Calculated properties

## VMo$_{3}$O$_{8}$ (space group No. 1), spin-unpolarized
r2SCAN results
computed band gap: 0.0 eV

## Sr$_{4}$Be$_{4}$(PO$_{4}$)$_{4}$(OH)$_{3}$F (space group No. 1)
HSE06 results
computed band gap: 7.5 eV